Relaxed structures from a DFT study of interstitial H near the interface of GeO2 on Ge(110)

They can include metastable forms and reference structures, such as a clean host or a free molecule. Learned potentials proposed many of the starting structures, and made any amorphous part.

A periodic cell (Ge254H9O142, charge -1), relaxed in HSE06:
405
Lattice="11.3532 12.0419 0 -11.3532 12.0419 0 -0.2367 0.3268 27.2834" pbc="T T T"
Ge -8.615 14.13 0.699
Ge 2.771 14.147 0.699
Ge -2.845 18.18 0.735
Ge -2.883 6.133 0.755
Ge 2.608 6.169 0.777
Ge -8.698 10.077 0.805
Ge -2.96 10.122 0.817
Ge 2.634 10.092 0.799
Ge 8.391 10.113 0.81
Ge 1.313 12.184 0.846
Ge 2.616 18.213 0.774
Ge 1.311 4.075 0.886
Ge -10.048 12.162 0.851
Ge -4.27 12.173 0.936
Ge 7.079 12.162 0.932
Ge 7.251 16.035 0.885
Ge -4.117 16.053 0.893
Ge 1.332 16.115 0.89
Ge 1.182 8.143 1.042
Ge -2.72 14.022 0.975
Ge 8.639 14 0.978
Ge 1.19 20.185 1.04
Ge -4.301 8.113 1.052
Ge 7.05 8.101 1.051
Ge 4.231 6.108 2.719
Ge -7.142 14.141 2.694
Ge 4.244 14.167 2.716
Ge 4.222 18.147 2.728
Ge -1.48 6.107 2.831
Ge -7.201 10.1 2.821
Ge -1.54 10.143 2.846
Ge 4.118 10.131 2.801
Ge -5.784 12.109 2.837
Ge 5.571 12.116 2.838
Ge -5.684 16.107 2.808
Ge 5.704 16.149 2.815
Ge -1.384 18.146 2.752
Ge -1.548 22.178 2.846
Ge -0.021 0.037 2.922
Ge -0.017 4.126 2.942
Ge -0.016 12.093 2.918
Ge -1.36 2.086 2.969
Ge -5.74 8.114 2.996
Ge -0.131 8.144 3.049
Ge 5.578 8.165 2.973
Ge -1.364 14.133 2.966
Ge 0.019 16.15 2.951
H -4.213 18.151 2.97
Ge -0.104 20.2 3.057
Ge -3.251 18.143 4.309
Ge 2.833 6.106 4.79
Ge -4.341 12.124 4.839
Ge 7.013 12.136 4.84
Ge -8.544 14.135 4.756
Ge 2.813 14.15 4.765
Ge 2.824 18.148 4.801
Ge 1.416 4.114 4.902
Ge -2.899 6.102 4.856
Ge 1.391 8.104 4.942
Ge -8.551 10.097 4.873
Ge -2.916 10.132 4.868
Ge 2.797 10.112 4.867
Ge 8.451 10.153 4.883
Ge -9.944 12.108 4.894
Ge 1.409 12.121 4.894
Ge -2.881 14.108 4.89
Ge 8.451 14.135 4.871
Ge -4.359 16.057 4.867
Ge 7.036 16.147 4.874
Ge 1.407 16.156 4.941
Ge -4.312 8.111 4.974
Ge 7 8.182 4.955
Ge 1.382 20.145 4.978
Ge -1.634 18.15 6.66
Ge 4.231 6.111 6.832
Ge -5.729 12.138 6.848
Ge 5.623 12.134 6.848
Ge -7.152 14.142 6.806
Ge 4.202 14.136 6.81
Ge 4.218 18.155 6.845
Ge -1.46 2.09 6.859
Ge -0.04 4.101 6.88
Ge -1.466 6.104 6.869
Ge -0.05 8.108 6.912
Ge -7.127 10.116 6.87
Ge -1.463 10.126 6.851
Ge 4.228 10.108 6.864
Ge -11.4 12.117 6.871
Ge -0.045 12.14 6.872
Ge -1.436 14.163 6.872
Ge -5.716 16.137 6.889
Ge 5.625 16.142 6.871
Ge -0.084 16.228 6.899
Ge -0.092 20.066 6.929
Ge -1.441 22.133 6.859
Ge -5.715 8.108 6.972
Ge 5.651 8.107 6.981
Ge 2.807 6.111 8.844
Ge 2.782 10.114 8.847
Ge -4.278 12.142 8.82
Ge 7.076 12.125 8.82
Ge -8.582 14.136 8.814
Ge 2.77 14.145 8.816
Ge 1.374 4.119 8.884
Ge -2.866 6.106 8.903
Ge 1.37 8.1 8.9
Ge -8.575 10.108 8.852
Ge -2.878 10.118 8.86
Ge 8.476 10.103 8.855
Ge -9.989 12.123 8.872
Ge 1.367 12.127 8.872
Ge 8.484 14.139 8.857
Ge -2.867 14.153 8.855
Ge 7.063 16.143 8.862
Ge -4.267 16.173 8.874
Ge 1.36 16.161 8.878
Ge -2.796 18.15 8.856
Ge 2.791 18.155 8.854
Ge 1.357 20.145 8.892
Ge -4.288 8.104 8.969
Ge 7.087 8.074 8.975
Ge -1.438 2.127 10.847
Ge -7.111 10.108 10.813
Ge 4.245 10.101 10.811
Ge -5.722 12.126 10.784
Ge 5.632 12.121 10.784
Ge -7.136 14.139 10.793
Ge 4.216 14.131 10.794
Ge -1.439 14.179 10.848
Ge -5.723 16.143 10.837
Ge 5.622 16.14 10.838
Ge -0.036 4.132 10.899
Ge 4.213 6.099 10.869
Ge -0.027 8.111 10.915
Ge -1.455 10.102 10.853
Ge -0.062 12.13 10.871
Ge -0.035 16.183 10.902
Ge 4.208 18.142 10.868
Ge -0.026 20.145 10.917
Ge -1.457 22.134 10.853
Ge -0.063 24.161 10.872
Ge -1.494 6.119 10.959
Ge -5.714 8.101 10.987
Ge 5.647 8.098 10.982
Ge -1.504 18.162 10.96
Ge -4.19 12.132 12.678
Ge 7.163 12.123 12.679
Ge -8.451 10.147 12.835
Ge 2.902 10.149 12.831
Ge -9.941 12.088 12.825
Ge 1.412 12.089 12.825
Ge -8.565 14.112 12.784
Ge 2.789 14.113 12.785
Ge -2.888 14.177 12.808
Ge 8.462 14.171 12.806
Ge 1.368 4.077 12.914
Ge 2.799 6.1 12.884
Ge 1.454 8.141 12.882
Ge -2.859 10.079 12.851
Ge 8.496 10.073 12.854
Ge -4.409 16.14 12.896
Ge 1.368 16.119 12.916
Ge 6.943 16.135 12.891
Ge 2.8 18.143 12.886
Ge 1.452 20.184 12.884
Ge -2.981 6.106 12.971
Ge -2.975 18.147 12.98
Ge -4.366 8.147 13.082
Ge 6.988 8.142 13.083
Ge -5.482 12.3 14.682
Ge 5.871 12.298 14.683
Ge -1.494 1.937 14.8
Ge -0.037 8.063 14.818
Ge -1.453 10.04 14.838
Ge -6.996 10.379 14.828
Ge 4.355 10.376 14.827
Ge -0.048 12.013 14.781
Ge -1.492 13.985 14.803
Ge -7.154 14.075 14.775
Ge 4.2 14.072 14.774
Ge -0.034 20.1 14.824
Ge -1.452 22.076 14.841
Ge -0.047 24.05 14.781
Ge -0.158 3.998 14.869
Ge -1.453 6.073 14.903
Ge -0.154 16.045 14.874
Ge -5.911 16.183 14.885
Ge 5.443 16.181 14.882
Ge -1.456 18.115 14.915
Ge 4.141 6.241 14.955
Ge 4.145 18.283 14.954
Ge -5.835 8.262 15.176
Ge 5.517 8.26 15.172
H -2.341 10.029 16.083
H 9.014 10.027 16.087
O -8.199 10.696 16.083
O 3.153 10.694 16.081
O -4.323 12.387 16.07
O 7.028 12.385 16.073
O -8.24 13.663 16.125
O 3.113 13.661 16.125
O -4.636 16.019 16.113
O 6.722 16.013 16.105
O 3.016 6.224 16.333
O -10.559 11.967 16.344
O 0.794 11.965 16.343
O 3.017 18.26 16.33
O 0.827 4.061 16.353
O 0.801 8.105 16.386
O 0.829 16.103 16.36
O 0.809 20.15 16.39
O -2.269 6.33 16.475
O -2.263 18.369 16.491
Ge -8.874 12.156 16.739
Ge 2.478 12.154 16.738
Ge -2.891 13.259 16.664
Ge 8.46 13.257 16.663
O 6.132 8.196 16.85
O -5.213 8.201 16.852
H 6.33 11.445 17.215
H -5.019 11.451 17.21
Ge 2.026 7.287 17.287
Ge 2.031 19.326 17.287
O -5.715 10.925 17.654
O 5.634 10.92 17.658
O -2.126 12.059 17.735
O 9.225 12.059 17.737
O -0.234 1.923 17.762
O -0.228 13.962 17.765
Ge -4.451 15.732 17.817
Ge 6.904 15.734 17.811
Ge 0.241 3.574 17.92
O -3.36 14.398 17.911
O 7.996 14.401 17.909
Ge 0.245 15.613 17.926
Ge -2.209 5.812 18.134
O 2.905 8.548 18.086
Ge -2.205 17.846 18.148
O 2.924 20.581 18.081
Ge 6.103 9.348 18.192
Ge -5.245 9.355 18.192
O -8.628 12.273 18.449
O 2.726 12.271 18.448
O -1.091 4.537 18.458
O -3.781 5.132 18.516
O 1.306 6.311 18.537
O -1.086 16.573 18.472
O -3.778 17.166 18.528
O 1.31 18.354 18.538
O -5.924 15.237 18.605
O 5.432 15.239 18.6
O -3.626 9.289 18.847
O 7.722 9.279 18.843
Ge -0.936 12.749 18.811
Ge 10.416 12.752 18.811
O 1.526 3.601 19.079
O 1.533 15.641 19.081
O -1.871 7.127 19.237
O -1.87 19.162 19.249
O 0.153 11.522 19.393
O 0.152 23.567 19.391
O 3.814 5.268 19.476
O 3.82 17.312 19.47
Ge 2.076 5.16 19.605
O 5.082 9.048 19.574
O -6.263 9.059 19.576
Ge 2.082 17.202 19.604
Ge -7.973 8.875 19.728
Ge 3.372 8.875 19.731
Ge -9.52 11.71 19.829
Ge 1.834 11.713 19.831
Ge -3.083 8.12 20.009
Ge -6.565 15.978 20.043
Ge 4.793 15.981 20.038
Ge -3.088 20.156 20.01
O -1.484 13.668 20.168
O 9.867 13.671 20.168
O -4.411 7.08 20.425
O -8.883 10.198 20.385
O 2.474 10.205 20.393
O -4.417 19.116 20.42
O 3.12 7.618 20.898
O 3.138 19.66 20.896
O -7.679 15.082 21.012
O 3.681 15.088 21.011
O -5.204 16.404 21.03
O 6.156 16.409 21.023
O -9.4 12.854 21.131
O 1.953 12.863 21.128
O 1.488 5.428 21.216
O 1.5 17.471 21.216
O -3.844 12.787 21.348
O 7.507 12.78 21.345
O -2.582 8.95 21.466
O -2.591 20.989 21.464
Ge -4.67 5.894 21.643
Ge 8.999 13.619 21.65
Ge -4.677 17.935 21.643
O -6.679 12.524 21.677
O 4.673 12.526 21.671
Ge -2.349 13.623 21.651
Ge -8.02 13.611 21.864
Ge 3.335 13.616 21.86
Ge 1.96 6.916 21.976
Ge 1.975 18.961 21.973
O -2.643 3.216 22.086
O -2.626 15.263 22.085
O 0.551 7.914 22.188
O -5.051 10.389 22.19
O 6.293 10.387 22.19
O 0.569 19.963 22.179
Ge -5.119 12.132 22.331
Ge 6.23 12.13 22.33
O -6.003 6.518 22.587
O 5.343 6.523 22.581
O -3.272 5.722 22.681
O -3.275 17.767 22.677
Ge -3.632 9.529 22.752
Ge 7.714 9.527 22.75
O -1.329 12.999 22.91
O 10.021 13.002 22.91
O 0.021 10.536 23.046
O 0.029 22.586 23.031
Ge -2.724 4.253 23.462
O 2.653 6.48 23.516
O -8.481 13.921 23.515
O 2.879 13.93 23.512
Ge -2.722 16.301 23.461
O 2.667 18.526 23.512
Ge 0.242 8.91 23.577
O 8.551 10.746 23.636
Ge 0.258 20.962 23.566
O -2.798 10.742 23.651
Ge 10.103 11.498 23.742
O -4.136 8.271 23.822
O 7.211 8.271 23.822
Ge -1.25 11.502 23.754
O -4.964 12.775 23.946
O 6.378 12.778 23.944
Ge -5.603 7.364 24.043
Ge 5.742 7.363 24.041
O -1.164 4.505 24.194
O -1.165 16.561 24.197
O -1.206 8.376 24.429
O -6.8 15.925 24.373
O 4.559 15.939 24.372
O -1.192 20.435 24.415
O -6.895 8.416 24.587
O 4.448 8.415 24.581
O -3.926 15.778 24.614
O 7.431 15.784 24.627
O 1.57 8.736 24.722
O 1.583 20.783 24.715
O 1.742 4.238 24.815
Ge -8.298 15.118 24.774
Ge 3.061 15.127 24.77
O 1.751 16.29 24.813
Ge 2.03 7.052 25.028
H -7.359 12.276 25.018
H 3.984 12.28 25.019
Ge 2.035 19.097 25.022
O 0.173 2.131 25.182
O 0.172 14.193 25.175
Ge -5.401 16.489 25.24
Ge 5.954 16.496 25.246
O -5.243 18.218 25.246
Ge 0.065 3.881 25.262
O -5.234 6.185 25.258
Ge -5.887 12.186 25.325
Ge 5.456 12.187 25.324
Ge 0.072 15.945 25.261
O 10.436 11.649 25.433
O -0.914 11.667 25.442
O 0.435 6.389 25.479
O 0.438 18.433 25.46
O -5.364 10.523 25.611
O 5.977 10.526 25.605
Ge -0.913 7.458 25.891
Ge -0.914 19.502 25.872
Ge -6.588 9.357 26.037
Ge 4.762 9.351 26.034
O -8.141 14.342 26.334
O 3.227 14.348 26.329
Ge -0.524 1.038 26.37
O -2.283 6.562 26.449
O 3.061 6.749 26.394
Ge -0.522 13.107 26.369
O -2.303 18.62 26.389
O 3.065 18.792 26.389
O -7.962 10.271 26.591
O 3.387 10.258 26.599
O -5.409 13.023 26.768
O 5.941 13.023 26.767
O -2.024 13.913 26.801
O 9.331 13.896 26.802
H -2.315 10.412 26.859
H 9.054 10.429 26.866
O -5.586 16.098 26.913
O 5.765 16.104 26.92
O -0.239 4.242 26.954
O -0.221 16.295 26.959
O -5.937 8.293 27.227
O 5.442 8.272 27.191
O -0.416 8.545 27.158
O -0.407 20.571 27.154
